Calculations on a Bi atom occupying a Te lattice site (Bi_Te) in magnesium telluride in R-3m (1 in 14) with MS-B86bl yield a net μ_spin per cell of 0.999 μ_B and a maximum local spin moment of 0.279 μ_B.
With DFT-PBEsol, we obtain for the GeN2OTi(010) surface in Cc (6.0 Å film) a calculated lowest direct bandgap of 1.959 eV.
With DFT-PBEsol, we obtain for Ag5HfMg4 in P4/mmm (remark: without LO-TO splitting) a highest phonon wavenumber at q = 0 (without LO–TO splitting) of 236 cm^-1.
Calculations on SnPtS2Se2 in Cm with rVV10 yield a B0 of 40 GPa.